First-principles data

P-3m1 La<sub>2</sub>O<sub>3</sub>(0001)/P6<sub>3</sub>/mmc InSe(0001) interface / r2SCAN+rVV10 / work of separation 0.420 J/m² / shortest distance across 3.36 Å / interface dipole 0.0550 eV
R-3c Al<sub>2</sub>O<sub>3</sub>(01-12)/F-43m LiZnN(110) interface / r2SCAN+rVV10 / work of separation 1.92 J/m² / shortest distance across 1.83 Å / interface dipole 0.940 eV
Fm-3m Au(111)/I-42d CuAlS<sub>2</sub>(110) interface, coincidence cell 2 / r2SCAN+rVV10 (remark: this method failed a lab check: work of separation) / work of separation 0.920 J/m²
Fm-3m LiI(100)/Fm-3m PbS(100) interface / r2SCAN+rVV10 / work of separation 0.484 J/m² / shortest distance across 2.58 Å / interface dipole 0.865 eV
Fm-3m Ag(110)/P6<sub>3</sub>/mmc PdTe(10-10) interface / r2SCAN+rVV10 / work of separation 1.60 J/m² / shortest distance across 2.85 Å / contact potential -0.718 eV
Pm-3m FeCo(110)/Pnma BaH<sub>2</sub>(100) interface / r2SCAN+rVV10 (remark: this method failed a lab check: work of separation) / work of separation 1.82 J/m²
Re(0001) bonded to Mo<sub>2</sub>C(101) / r2SCAN+rVV10 / work of separation 4.52 J/m² / work of adhesion (at most twice the metal's surface energy) 4.52 J/m² / contact angle 65.8 degrees / spacing 1.94 Å
P4<sub>2</sub>/mnm SnO<sub>2</sub>(110)/R-3m MgCN<sub>2</sub>(01-12) interface / r2SCAN+rVV10 / work of separation 0.854 J/m² / shortest distance across 2.00 Å / interface dipole 0.791 eV
R-3m Bi2Te3(0001) on R-3m Sb2Te3(0001) / r2SCAN+rVV10 / work of separation 0.322 J/m² / shortest distance across 3.94 Å / interface dipole -0.00526 eV
Fm-3m LiI(100)/Pnma SrCaGe(100) interface / r2SCAN+rVV10 / work of separation 0.469 J/m² / shortest distance across 2.54 Å / interface dipole 0.530 eV
I4/m Ti<sub>5</sub>Se<sub>4</sub>(100)/P6<sub>3</sub>mc AlN(11-20) interface / r2SCAN+rVV10 (remark: this method failed a lab check: work of separation) / work of separation 0.389 J/m²
P4<sub>2</sub>/mnm RuO<sub>2</sub>(110)/Im-3m Ta(110) interface / r2SCAN+rVV10 / work of separation 4.95 J/m² / shortest distance across 1.88 Å / contact potential 0.526 eV
Im-3m Nb(110) on Pmn21 WTe2(001) / r2SCAN+rVV10 / work of separation 1.56 J/m² / shortest distance across 2.76 Å / contact potential 0.107 eV
Fm-3m BaS(100) on P63/m LaBr3(11-20) / r2SCAN+rVV10 / work of separation 0.193 J/m² / shortest distance across 3.41 Å / interface dipole -0.139 eV
P-4m2 AlInP2(001) [zincblende (100)] on Pa-3 RuS2(100) / r2SCAN+rVV10 / work of separation 1.42 J/m² / shortest distance across 2.60 Å / interface dipole -0.410 eV
Pm-3m AuZn(110)/F-43m AlSb(110) interface / r2SCAN+rVV10 (remark: this method failed a lab check: work of separation) / work of separation 1.27 J/m²